Computed values

| Formula | Space group | Case | Functional | Remark | Result |
|---|---|---|---|---|---|
| ordered WS$_{1.5}$Se$_{0.5}$ | - | two-dimensional crystal, uniaxial strain ε$_{xx}$ = +2%, x ∥ shortest lattice vector | GFN1-xTB (tight binding) | - | calculated lowest direct bandgap 2.001 eV |
| SnGe | P63mc | - | PBEsol | - | formation enthalpy 0.04 eV atom⁻¹ |
| Al$_{3}$PAs$_{2}$ | I$\bar{4}$m2 | -2.25% axial strain in the [100] direction | GFN1-xTB (tight binding) | - | mean atomic volume 21.3 Å³/atom |
| Co2Ni2SiGe3 | Pm | - | SevenNet-l3i5 (machine-learned potential) | - | shear modulus (VRH average) 40.63 GPa; VRH Young's modulus 112.4 GPa; Hill-averaged Poisson ratio 0.383; longitudinal wave velocity of the polycrystalline aggregate 5.296 km/s; polycrystalline transverse sound velocity 2.303 km/s; Debye characteristic temperature from elastic data 329.0 K |
| SnZnS$_{2}$ | Pm | -3% biaxial strain parallel to (010) | r2SCAN+rVV10 | - | calculated electronic band gap 0.00 eV |
| KBiHf$_{2}$O$_{6}$ | Amm2 | Amm2 starting geometry | PBEsol | - | mean atomic volume 13.9 Å³/atom |
| Bi2Te3 | - | sheet | PBE | - | wavenumber of the lowest-lying optical phonon at the Brillouin zone centre (negative if imaginary) 35.03 1/cm |
| Zr4Al2CO | P-3m1 | - | MACE-MPA-0 (machine-learned potential) | - | wavenumber of the lowest-lying optical phonon at the Brillouin zone centre (negative if imaginary) 66.77 1/cm |
| ordered Sc$_{0.5}$In$_{0.5}$N | R$\bar{3}$m | - | WC | - | CBM effective mass 0.70 mₑ |
| half-Heusler LiMgP | F-43m | - | PBEsol | - | reciprocal of the direction-averaged inverse hole effective mass 0.380 mₑ |
| SrRu$_{2}$HfO$_{6}$ | Fm$\bar{3}$m | - | SevenNet-0 (machine-learned potential) | - | formation enthalpy -1.39 eV atom⁻¹ |
| LuLaIr$_{6}$B$_{4}$ | P6/mmm | -1.5% axial strain in the [0001] direction | PBE | - | mean density of states in a window of roughly ±0.4 eV centred on E$_{F}$ 0.375 states/eV per atom; uniaxial stress σ (positive in tension) -2.917 GPa |
| MnFe2Pd4Pt5 | Pmm2 | - | r2SCAN | - | mean density of states in a window of roughly ±0.4 eV centred on E$_{F}$ 0.657 states/eV per atom; spin polarization near the Fermi level -19.41 %; max. atomic spin moment m$_{s}$ 4.015 μ_B |
| ordered Hf$_{0.6}$Ti$_{0.4}$N | R$\bar{3}$m | -1.6% biaxial strain parallel to (0001) | PBE | - | mean density of states in a window of roughly ±0.2 eV centred on E$_{F}$ 0.394 states/eV per atom; strain energy 8.655 meV/atom; average in-plane stress (tensile positive) -7.959 GPa |
| ordered W$_{0.5}$Mo$_{0.5}$Te$_{2}$ | - | two-dimensional crystal, ε$_{biax}$ = +0.5% in plane | r2SCAN | - | E$_{vac}$ − E$_{CBM}$ 3.72 eV |
| GaAlO3 | R32 | - | SevenNet-l3i5+D3(BJ) (machine-learned potential) | - | mean atomic volume 9.2 Å³/atom |
| Pb$_{2}$SnTiO$_{6}$ | P4mm | -1.2% axial strain in the [110] direction | PBE | - | reciprocal of the direction-averaged inverse hole effective mass 0.627 mₑ; strain energy 0.759 meV/atom; uniaxial stress σ (positive in tension) -1.455 GPa |
| Sc3InN4 | C2/m | - | PBEsol | - | shortest In–X distance (X in the first shell) 2.312 Å; first-shell In bond distance (max.) 2.319 Å |
| Ga$_{2}$AlSbAs$_{2}$ | Imm2 | - | PBE | - | calculated lowest direct bandgap 0.231 eV |
| KNb$_{2}$VO$_{7}$ | Pmc2$_{1}$ | - | r2SCAN | - | magnetization M 0.18 μB per atom |
| ordered Hf$_{0.5}$Zr$_{0.5}$O$_{2}$ | P$\bar{4}$m2 | - | PBEsol | - | wavenumber of the lowest-lying optical phonon at the Brillouin zone centre (negative if imaginary) 98.36 1/cm; mean high-frequency relative permittivity 5.365; mean long-wavelength refractive index 2.316; linear birefringence (e-ray index minus o-ray index) -0.115 |
| SnGe3Si2N8 | Pm | - | PET-OMat-S (machine-learned potential) | without LO-TO splitting | ω$_{max}$(Γ) 936 1/cm |
| Mg$_{3}$SeTe$_{2}$ | Imm2 | +1.5% biaxial strain parallel to (010) | r2SCAN | - | mean atomic volume 31.5 Å³/atom |
| Ti6GaPb | P-6m2 | - | PBEsol | doubtful | mean density of states in a window of roughly ±0.2 eV centred on E$_{F}$ 0.881 states/eV per atom |